Simulation summary

tetragonal Ba6CaAu [I4/mmm]; r²SCAN+rVV10; enthalpy of formation: -0.04 eV/atom
NaBa4Ta3O12 [Im-3m]; r2SCAN; enthalpy of formation: -3.18 eV/atom
SrAuS2 [C2/m]; HSE06; enthalpy of formation: -1.16 eV/atom
orthorhombic Ta4CoNi [Cccm]; PET-OMat-S (machine-learned potential); enthalpy of formation: -0.24 eV/atom
MgCu2F8 [I422]; LDA; enthalpy of formation: -2.07 eV/atom
tetragonal Y4CSn2 [I4/mmm]; SCAN+rVV10 (remark: doubtful: it includes the strain energy of another functional's geometry); enthalpy of formation: -0.87 eV/atom
hexagonal CdAt2 [P63mc]; rev-vdW-DF2; enthalpy of formation: -0.61 eV/atom
cubic CrRh [Pm-3m]; PBEsol; enthalpy of formation: 0.14 eV/atom
monoclinic Li2HgGeS3Se [Cc]; PBEsol; enthalpy of formation: -0.72 eV/atom
orthorhombic Ga2GeS5 [Cmcm]; r2SCAN; enthalpy of formation: -0.38 eV/atom
rhombohedral AuAlSe2 [R3m]; HSE06 (remark: doubtful: it includes the strain energy of another functional's geometry); enthalpy of formation: -0.45 eV/atom
hexagonal MoIr7 [P-6m2]; AM05 (remark: doubtful: it includes the strain energy of another functional's geometry); enthalpy of formation: -0.12 eV/atom